SiI₂ on Si-terminated h-MoSi₂(10-11) / r2SCAN+rVV10//rev-vdW-DF2 (remark: the same calculation in rev-vdW-DF2 missed its lab check on binding energies; the surface itself rearranges) / ΔG_ads (harmonic approximation, 200 °C, 10 Pa): -1.64 eV / ΔG_ads (harmonic approximation, 300 °C, 10 Pa): -1.36 eV / ΔG_ads (harmonic approximation, 400 °C, 10 Pa): -1.09 eV
CH₃OH(ads) on Ru(10-11) / optB88-vdW//rev-vdW-DF2 (remark: the same calculation in rev-vdW-DF2 missed its lab check on binding energies) / ΔG_ads (harmonic approximation, 200 °C, 10 Pa): 0.32 eV / ΔG_ads (harmonic approximation, 300 °C, 10 Pa): 0.55 eV / ΔG_ads (harmonic approximation, 400 °C, 10 Pa): 0.78 eV
CH₃I on tetragonal WSi₂(112) with Si termination / rev-vdW-DF2 (remark: this method missed its lab check on binding energies) / ΔG_ads (harmonic approximation, 200 °C, 10 Pa): 0.56 eV / ΔG_ads (harmonic approximation, 300 °C, 10 Pa): 0.78 eV / ΔG_ads (harmonic approximation, 400 °C, 10 Pa): 0.99 eV
EtCpH on Rh(211), EtCpH: 1-ethylcyclopentadiene / r2SCAN+rVV10//rev-vdW-DF2 (remark: the same calculation in rev-vdW-DF2 missed its lab check on binding energies; the slab's lower magnetic state isn't used) / ΔG_ads (harmonic approximation, 200 °C, 10 Pa): -1.94 eV / ΔG_ads (harmonic approximation, 300 °C, 10 Pa): -1.65 eV / ΔG_ads (harmonic approximation, 400 °C, 10 Pa): -1.36 eV
BH₂OH(ads) on Mo(111) / rev-vdW-DF2 (remark: this method missed its lab check on binding energies) / ΔG_ads (harmonic approximation, 200 °C, 10 Pa): -0.68 eV / ΔG_ads (harmonic approximation, 300 °C, 10 Pa): -0.42 eV / ΔG_ads (harmonic approximation, 400 °C, 10 Pa): -0.16 eV
SiHBr₃ adspecies on the Si termination of Mo₃Si(110) / optB88-vdW//rev-vdW-DF2 (remark: the same calculation in rev-vdW-DF2 missed its lab check on binding energies; some starts fell apart, so it may be short-lived) / ΔG_ads (harmonic approximation, 200 °C, 10 Pa): 0.63 eV / ΔG_ads (harmonic approximation, 300 °C, 10 Pa): 0.88 eV / ΔG_ads (harmonic approximation, 400 °C, 10 Pa): 1.13 eV
SiBr₃N(CH₃)₂ adspecies on the Si termination of TaSi₂(10-12) / optB88-vdW//rev-vdW-DF2 (remark: the same calculation in rev-vdW-DF2 missed its lab check on binding energies) / ΔG_ads (harmonic approximation, 200 °C, 10 Pa): 0.53 eV / ΔG_ads (harmonic approximation, 300 °C, 10 Pa): 0.82 eV / ΔG_ads (harmonic approximation, 400 °C, 10 Pa): 1.11 eV
AlH(CH₃)₂ on Al/Rh-terminated RhAl(110) / optB88-vdW//rev-vdW-DF2 (remark: the same calculation in rev-vdW-DF2 missed its lab check on binding energies; a bond is so stretched that an adsorbate may be little more than its pieces) / ΔG_ads (harmonic approximation, 200 °C, 10 Pa): -1.10 eV / ΔG_ads (harmonic approximation, 300 °C, 10 Pa): -0.84 eV / ΔG_ads (harmonic approximation, 400 °C, 10 Pa): -0.59 eV
CH₃NC(CH₃)NCH₂ on Al/Co-terminated CoAl(110) / optB88-vdW//rev-vdW-DF2 (remark: the same calculation in rev-vdW-DF2 missed its lab check on binding energies) / ΔG_ads (harmonic approximation, 200 °C, 10 Pa): -1.34 eV / ΔG_ads (harmonic approximation, 300 °C, 10 Pa): -1.01 eV / ΔG_ads (harmonic approximation, 400 °C, 10 Pa): -0.68 eV
SiH₃F on Co/Si-terminated CoSi(100) / RPBE//rev-vdW-DF2 (remark: the same calculation in rev-vdW-DF2 missed its lab check on binding energies; some starts fell apart, so it may be short-lived) / ΔG_ads (harmonic approximation, 200 °C, 10 Pa): 0.53 eV / ΔG_ads (harmonic approximation, 300 °C, 10 Pa): 0.77 eV / ΔG_ads (harmonic approximation, 400 °C, 10 Pa): 1.00 eV
Al(CH3CH(CH2)CH3)2(iPr-amd) adsorbed on Al/Ni-terminated NiAl(110), iPr-amd: N,N'-diisopropylacetamidinate / r2SCAN+rVV10//rev-vdW-DF2 (remark: the same calculation in rev-vdW-DF2 missed its lab check on binding energies) / ΔG_ads (harmonic approximation, 200 °C, 10 Pa): 0.31 eV / ΔG_ads (harmonic approximation, 300 °C, 10 Pa): 0.61 eV / ΔG_ads (harmonic approximation, 400 °C, 10 Pa): 0.91 eV
CH₃CH(CH₃)NCHCHNC(CH₂)CH₃ on Ni/Si-terminated NiSi(111) / rev-vdW-DF2 (remark: this method missed its lab check on binding energies) / ΔG_ads (harmonic approximation, 200 °C, 10 Pa): -2.54 eV / ΔG_ads (harmonic approximation, 300 °C, 10 Pa): -2.19 eV / ΔG_ads (harmonic approximation, 400 °C, 10 Pa): -1.85 eV
SiO adsorbed on Ir(211) / r2SCAN+rVV10//rev-vdW-DF2 (remark: the same calculation in rev-vdW-DF2 missed its lab check on binding energies) / ΔG_ads (harmonic approximation, 200 °C, 10 Pa): -3.45 eV / ΔG_ads (harmonic approximation, 300 °C, 10 Pa): -3.19 eV / ΔG_ads (harmonic approximation, 400 °C, 10 Pa): -2.94 eV
TiCl3 adsorbed on Si-terminated C54-TiSi2(111) / r2SCAN+rVV10//rev-vdW-DF2 (remark: the same calculation in rev-vdW-DF2 missed its lab check on binding energies) / ΔG_ads (harmonic approximation, 200 °C, 10 Pa): -0.48 eV / ΔG_ads (harmonic approximation, 300 °C, 10 Pa): -0.22 eV / ΔG_ads (harmonic approximation, 400 °C, 10 Pa): 0.03 eV
C6H6 adsorbed on Mo/N-terminated β-Mo2N(001) / r2SCAN+rVV10//rev-vdW-DF2 (remark: the same calculation in rev-vdW-DF2 missed its lab check on binding energies) / ΔG_ads (harmonic approximation, 200 °C, 10 Pa): -1.63 eV / ΔG_ads (harmonic approximation, 300 °C, 10 Pa): -1.37 eV / ΔG_ads (harmonic approximation, 400 °C, 10 Pa): -1.11 eV
SiCl₂(ads) on W(110) / rev-vdW-DF2 (remark: this method missed its lab check on binding energies; some starts fell apart, so it may be short-lived) / ΔG_ads (harmonic approximation, 200 °C, 10 Pa): -1.77 eV / ΔG_ads (harmonic approximation, 300 °C, 10 Pa): -1.51 eV / ΔG_ads (harmonic approximation, 400 °C, 10 Pa): -1.25 eV
AlHCl₂ adsorbed on Al-terminated γ-TiAl(110) / RPBE//rev-vdW-DF2 (remark: the same calculation in rev-vdW-DF2 missed its lab check on binding energies) / ΔG_ads (harmonic approximation, 200 °C, 10 Pa): -0.03 eV / ΔG_ads (harmonic approximation, 300 °C, 10 Pa): 0.23 eV / ΔG_ads (harmonic approximation, 400 °C, 10 Pa): 0.49 eV
cyclo[C(CH₃)(SiI₃)CHCHCHCH] on Si-terminated PtSi(011) (axes b < a < c) / rev-vdW-DF2 (remark: this method missed its lab check on binding energies) / ΔG_ads (harmonic approximation, 200 °C, 10 Pa): -0.29 eV / ΔG_ads (harmonic approximation, 300 °C, 10 Pa): 0.04 eV / ΔG_ads (harmonic approximation, 400 °C, 10 Pa): 0.36 eV
adsorbed AlBr(CH₃CH(CH₂)CH₃)2 on the aluminum-terminated (110) surface of Al₃Ti / rev-vdW-DF2 (remark: this method missed its lab check on binding energies; some starts fell apart, so it may be short-lived) / ΔG_ads (harmonic approximation, 200 °C, 10 Pa): 0.08 eV / ΔG_ads (harmonic approximation, 300 °C, 10 Pa): 0.38 eV / ΔG_ads (harmonic approximation, 400 °C, 10 Pa): 0.68 eV
Al(N(CH₃)₂)Cl₂ adspecies on the (110) surface of Al/Ir-terminated IrAl / rev-vdW-DF2 (remark: this method missed its lab check on binding energies) / ΔG_ads (harmonic approximation, 200 °C, 10 Pa): -1.12 eV / ΔG_ads (harmonic approximation, 300 °C, 10 Pa): -0.83 eV / ΔG_ads (harmonic approximation, 400 °C, 10 Pa): -0.54 eV
SiCl2I2 adsorbed on Si-terminated ZrSi2(021) (axes c < a < b) / rev-vdW-DF2 (remark: this method missed its lab check on binding energies) / ΔG_ads (harmonic approximation, 200 °C, 10 Pa): 0.48 eV / ΔG_ads (harmonic approximation, 300 °C, 10 Pa): 0.72 eV / ΔG_ads (harmonic approximation, 400 °C, 10 Pa): 0.97 eV
AlBrCl₂ adspecies on the Al termination of Al₃Ta(110) / r2SCAN+rVV10//rev-vdW-DF2 (remark: the same calculation in rev-vdW-DF2 missed its lab check on binding energies) / ΔG_ads (harmonic approximation, 200 °C, 10 Pa): -1.15 eV / ΔG_ads (harmonic approximation, 300 °C, 10 Pa): -0.89 eV / ΔG_ads (harmonic approximation, 400 °C, 10 Pa): -0.63 eV
ScCl3 adsorbed on Al/Sc-terminated Al3Sc(111) / rev-vdW-DF2 (remark: this method missed its lab check on binding energies) / ΔG_ads (harmonic approximation, 200 °C, 10 Pa): -1.61 eV / ΔG_ads (harmonic approximation, 300 °C, 10 Pa): -1.34 eV / ΔG_ads (harmonic approximation, 400 °C, 10 Pa): -1.07 eV
C₂H₂_ad on N-term. ε-TaN(10-11) / r2SCAN+rVV10//rev-vdW-DF2 (remark: the same calculation in rev-vdW-DF2 missed its lab check on binding energies) / ΔG_ads (harmonic approximation, 200 °C, 10 Pa): -2.71 eV / ΔG_ads (harmonic approximation, 300 °C, 10 Pa): -2.45 eV / ΔG_ads (harmonic approximation, 400 °C, 10 Pa): -2.19 eV